Calculated properties

Fe₂Ni₉Ge (P4/mmm) was studied in MACE-MPA-0 (machine-learned potential), where its bulk modulus K equals 203 GPa. Within MACE-MPA-0+D3(BJ) (machine-learned potential), ZnSc₂GeN₄ (I-42m) is found to have a single-crystal elastic constant C44 of 51.96 GPa, a Poisson's ratio (Voigt–Reuss–Hill average) of 0.349, an aggregate compressional wave velocity VP of 6.114 km s⁻¹, a shear sound speed (polycrystalline) of 2.942 km s⁻¹ and a Debye temperature derived from elastic moduli of 421.5 K. Cu₂ZnGeS₂Te₂ (C2) was studied in PBEsol, where its ΔHf equals -0.28 eV per atom. Within r2SCAN, CrIr₇ (Fm-3m) (ε_biax = +1.5% in the (111) plane) is found to have an electronic density of states near the Fermi level (within about 0.2 eV) of 0.799 states/eV per atom, a spin polarization near the Fermi level of 19.23 %, a largest local magnetic moment (spin contribution) of 2.789 μB, an orbital magnetic moment μL of the most magnetic species of 0.056 μB, an E_strain of 14.76 meV per atom and a mean in-plane stress (negative in compression) of 10.70 GPa.